With PBE, we obtain for HfSi5N8 [Pm] a hole effective mass (harmonic mean over directions) of 1.123 mₑ. Calculations on KNaSbNbO6 [F-43m] with PBEsol (remark: doubtful) yield a hole effective mass (harmonic mean over directions) of 1.435 mₑ. Calculations on cubic SrF2 with PBE (remark: doubtful) yield a hole effective mass (harmonic mean over directions) of 2.280 mₑ. With PBE, we obtain for ordered Mg0.75Zn0.25Te [P-43m] (under biaxial strain of -2% in the (111) plane) a hole effective mass (harmonic mean over directions) of 0.349 mₑ, an energy relative to the unstrained structure of 5.796 meV/atom and an average in-plane normal stress (+ tensile, − compressive) of -1.411 GPa. Calculations on Ga2BSbAs2 [P3m1] with mBJ yield a hole effective mass (harmonic mean over directions) of 0.198 mₑ. Calculations on CdHgBe3Se5 [Imm2] (uniaxial [100] strain of -1.2%) with PBE yield a hole effective mass (harmonic mean over directions) of 0.301 mₑ, an energy relative to the unstrained structure of 0.807 meV/atom and a σ (uniaxial, tension positive) of -0.994 GPa. With PBE+D3, we obtain for rock-salt SrS (at 6 GPa) a hole effective mass (harmonic mean over directions) of 0.480 mₑ. With r2SCAN+rVV10, we obtain for In3TeSeS [Cm] a hole effective mass (harmonic mean over directions) of 0.235 mₑ. With PBEsol, we obtain for InGa2Al3P6 [Cm] a hole effective mass (harmonic mean over directions) of 0.276 mₑ. Calculations on Sc2ZnSiO6 [P21/c] ([100]–[010] shear strain: +0.75%) with PBEsol (remark: doubtful) yield a hole effective mass (harmonic mean over directions) of 3.015 mₑ. With r2SCAN+rVV10, we obtain for K2CaSiO4 [I-42m] a hole effective mass (harmonic mean over directions) of 2.690 mₑ. Calculations on Mg2SnSiO6 [Cm] (on the lattice of Mg2SiGeO6) with vdW-DF-cx (remark: doubtful) yield a hole effective mass (harmonic mean over directions) of 4.243 mₑ. Calculations on Ca4GeN4 [P21/c] (under biaxial strain of +1.5% in the (010) plane) with r2SCAN+D3(BJ)-ATM (remark: doubtful) yield a hole effective mass (harmonic mean over directions) of 1.153 mₑ. With PBE, we obtain for TiSiO4 [I41md] a hole effective mass (harmonic mean over directions) of 1.657 mₑ. Calculations on RbAuSe [Cmcm] (under biaxial strain of +0.8% in the (100) plane) with PBEsol yield a hole effective mass (harmonic mean over directions) of 0.750 mₑ, an energy relative to the unstrained structure of 0.439 meV/atom and an average in-plane normal stress (+ tensile, − compressive) of 0.297 GPa. With PBE, we obtain for ScInGa2O6 [P3m1] (remark: doubtful) a hole effective mass (harmonic mean over directions) of 0.706 mₑ.